| Compound | Symmetry | System | Method | Remark | Result |
|---|---|---|---|---|---|
| Ta2MoSi | No. 131 | - | DFT (PBEsol) | - | formation energy -0.37 eV/atom |
| K3O4Br | No. 139 | - | DFT (PBEsol) | without LO-TO splitting | highest zone-center phonon frequency 1205 cm-1 |
| Ba3W2N6 | No. 139 | - | DFT (PBEsol) | - | bulk modulus 117 GPa |
| Hf6CuAg5 | No. 35 | - | PET-OMat-S (machine-learned potential) | without LO-TO splitting | highest zone-center phonon frequency 165 cm-1 |
| B5P2AsSb2 | No. 160 | - | r2SCAN meta-GGA | - | volume 14.6 Å³/atom |
| ClF | No. 14 | - | r²SCAN+D3(BJ) | doubtful | volume 18.4 Å³/atom |
| D022 VPt3 | No. 139 | +1.5% uniaxial strain along [110], other dimensions held | HSE06 hybrid DFT | without LO-TO splitting | highest zone-center phonon frequency 209 cm-1 |
| B2 CoFe | Pm-3m | +2.4% biaxial strain in the (110) plane, other dimensions held | r2SCAN meta-GGA | without LO-TO splitting | highest zone-center phonon frequency 268 cm-1 |
| KNa2VO4 | I-42m | - | r²SCAN+D3(BJ) | - | formation energy -2.39 eV/atom |
| BaSrMgMoO6 | No. 216 | at 10 GPa | DFT (PBEsol) | - | lowest optical phonon at the zone centre (negative if imaginary) -69.79 cm⁻¹; mean electronic relative permittivity 5.012; long-wavelength refractive index (mean over directions) 2.239; birefringence (extraordinary less ordinary index) 0.000 |
| Ag2CO3 | P21/m | +0.75% shear strain between [001] and [010] | DFT (PBEsol) | - | energy relative to the unstrained cell 0.053 meV/atom; shear stress 0.181 GPa |
| RbInS2 | No. 119 | - | DFT (PBEsol) | - | elastic Debye temperature 228.5 K |
| Ti5SnIn2O2 | No. 139 | - | HISS | - | volume 15.8 Å³/atom |
| Ru3As2P10 | No. 1 | - | SevenNet-l3i5 (machine-learned potential) | - | volume 16.4 Å³/atom |
| TiNb2Ru | No. 216 | at 9 GPa | DFT (PBEsol) | - | volume 15.1 Å³/atom |
| Ti4CuAg | No. 65 | - | r2SCAN meta-GGA | - | volume 16.2 Å³/atom |